GaAl5B2N8 [P3m1] by PBEsol → mean electron effective mass 0.40 m_e
Pb5Mg2S5Se2 [Cm] by LDA → mean electron effective mass 0.23 m_e